## CeCo₁₂B₆ (R3̄m, #166)
DFT-r2SCAN results
elastic constant (C11): 387 GPa
elastic constant (C12): 151 GPa
elastic constant (C13): 129 GPa
elastic constant (C33): 401 GPa
elastic constant (C44): 133 GPa
elastic constant (C14): -19.7 GPa

## KAg₂Cd₂F₇ (Imm2, #44)
r2SCAN shifted to the HSE06 gap results
refractive index at 589 nm (along a): 1.59
refractive index at 589 nm (along b): 1.57
refractive index at 589 nm (along c): 1.61

## NaAuS₄O₁₄ (P2₁/c, #14)
DFT-r2SCAN results
mean Bader charge (Na): 0.92 e
mean Bader charge (Au): 1.33 e
mean Bader charge (S): 3.95 e
mean Bader charge (O): -1.29 e

## Sr₃In₇Ga₂ (Cmmm, #65)
DFT-r2SCAN results
states at the Fermi level per eV per atom of its element (Sr 4d): 0.42
states at the Fermi level per eV per atom of its element (In 5s): 0.088
states at the Fermi level per eV per atom of its element (In 5p): 0.34
states at the Fermi level per eV per atom of its element (Ga 4s): 0.033
states at the Fermi level per eV per atom of its element (Ga 4p): 0.25

## Tl₂UF₆ (Immm, #71)
r2SCAN+U results
site moments (U): 1.68 μB

## Tl₆UO₆ (R3̄, #148)
DFT-r2SCAN results
distance to the next valence band: 0.05 eV

## TlCu₂ZrF₈ (C2/m, #12)
r2SCAN+U results
states at the Fermi level per eV per atom of its element (Tl 6s): 0.012
states at the Fermi level per eV per atom of its element (Tl 6p): 0.030
states at the Fermi level per eV per atom of its element (Cu 3d): 1.89
states at the Fermi level per eV per atom of its element (Zr 4d): 0.046
states at the Fermi level per eV per atom of its element (F 2p): 0.082

## Cr₂Ru₃Ir₃ (Pm, #6)
DFT-r2SCAN results
volume: 14 Å³ per atom

## GaVSe3 (Pnma)
DFT-r2SCAN results
mean Bader basin volume (Ga): 14.3 Å³
mean Bader basin volume (V): 10.9 Å³
mean Bader basin volume (Se): 31.5 Å³

## LaAg(SO₄)₂ (P1̄, #2)
DFT-r2SCAN results
bulk modulus: 75 GPa

## Y₃AgAu₂Zn₂In (Amm2, #38)
DFT-r2SCAN results
colour CIELAB (L*): 80
colour CIELAB (a*): 1
colour CIELAB (b*): 6
colour CIELAB (C*): 6

## Rb₂RuCl₂F₄ (C2/m, #12)
r2SCAN+rVV10 results
distance to the next valence band of its spin: 0.62 eV

## K4Ru(NO2)6 (R-3)
DFT-HSE06 results
computed band gap: 4.0 eV

## MgZnPtO₄ (Imma, #74)
GW (G₀W₀@r2SCAN) results
computed least direct gap: 3.02 eV
quasiparticle weight at valence top: 0.76
quasiparticle weight at conduction bottom: 0.80
computed band gap with spin-orbit coupling: 3.08 eV
computed least direct gap with spin-orbit coupling: 3.08 eV

## La2Co2PdP4 (P-4m2)
DFT-r2SCAN results
formation energy: -1.1 eV per atom

## Mg2HfZr (P21/m)
DFT-r2SCAN results
states at the Fermi level: 0.71 per eV per atom